With r2SCAN+rVV10, we obtain for a (110)-oriented MgRhSb surface (F4̄3m) a surface energy of 1.22 J/m2.
With r2SCAN+rVV10, we obtain for InGa₂AlO₆ (C2/c) a bulk modulus of 186 GPa.
Calculations on CdBe4Te5 (C2) with r2SCAN+rVV10 yield a formation energy of -0.45 eV/atom.
With DFT-r2SCAN, we obtain for a Heᵢ center in Y₅Ni₁₀Cu₂ (Imm2) a change of the cell's net moment with one He atom added of 0.00 μB.